First-principles data

| compound | symmetry | system | method | remark | density of states within about 0.2 eV of the Fermi level [states/eV per atom] | spin polarisation near the Fermi level [%] | largest spin moment on one atom [μB] |
|---|---|---|---|---|---|---|---|
| NdRh2Ge2 | I4/mmm | (100) surface, 4.1 Å film | PBEsol | doubtful | 1.490 | 63.44 | 3.314 |